Computed values

We ran transition-state theory on ωB97M-V//r²SCAN+rVV10 on H2 adsorbed on a full inhibitor layer of trimethoxy(propyl)silane (bound by Si(nPr)(OMe)3 + H* → SiC5H13O2* + CH4O; 2.5 per nm²) on amorphous HfO2 with 6.7 OH per nm² (1.19 nm² cell, gas at 10 Pa) (remark: r2SCAN+rVV10 missed its lab check on layers' densities and losses; one patch of a glass that a learned potential made; the reference surface relaxed to a lower form) and found that its log10 of the equilibrium fractional coverage by the intact molecule, ignoring reactions (250 °C) is -6.7. We ran transition-state theory on optB88-vdW//r²SCAN+rVV10 on bis(cyclopentadienyl)dimethylhafnium adsorbed on a full inhibitor layer of trimethoxy(propyl)silane (bound by Si(nPr)(OMe)3 → SiC5H13O2* + CH2O* + ½ H2; 2.0 per nm²) on W (110), bare (1.48 nm² supercell, gas pressure 10 Pa) (remark: not checked against measurements; with estimated vibrations) and found that its log10 of the equilibrium fractional coverage by the intact molecule, ignoring reactions (250 °C) is -4.9.